Calculated properties

| crystal | case | functional | work function Φ [eV] |
|---|---|---|---|
| IrCuZnGa | slab model of the (100) surface, about 10 Å thick, with Li for the outermost Cu | HSE06 | 4.14 |
| NbWSnS6 | P substituting for S (next to 2 Nb and 1 W) in a sheet, 1 in 30 | mBEEF | 6.08 |